Computed values

Formula; Symmetry; Case; Theory; Remark; Result
amorphous InGaZnO_x (In/Ga/Zn molar ratio 3/1/2); -; Zn atom (bonded to 4 O at 1.93 to 2.00 Å), no defects, quench #1; r²SCAN; "such values missed their lab check; a learned potential made the glass"; "⁶⁷Zn quadrupolar coupling constant C_Q 21.7 MHz; electric-field-gradient (EFG) asymmetry η 0.51"
β-Ga2O3; C2/m; C substituting for O paired with Mg substituting for Ga, +2 charge state, on 6-fold gallium and 3-fold oxygen sites, in C1 symmetry; r²SCAN; -; "interatomic distance d_C–O from the defect C, averaged over 2 adjacent O atoms 1.397 Å; net integrated spin magnetization 1 Bohr magnetons"
isobutane adsorbed on α-cristobalite SiO2(101) with 4.9 single silanols per nm²; -; undissociated, 0.61 molecules/nm²; ωB97M-V//r²SCAN+rVV10; the same calculation in r2SCAN+rVV10 missed its lab check; E_ads (negative for stable adsorption) -0.39 eV
bare W(110); -; "reaction Mo(C6H6)2 → Mo(C6H6)* + C6H6* at a full inhibitor layer of butanethiol (bound by BuSH → C4H9* + S* + ½ H2; 2.7 per nm²), 1.48 nm² cell, gas at 10 Pa"; transition-state theory on optB88-vdW//r²SCAN+rVV10; "not checked against measurements; from a constrained structure, not a true saddle; the inhibitors move aside, over an unknown barrier; with estimated vibrations"; log10 of the rate constant from the adsorbed state in s⁻¹ at 250 °C -6.9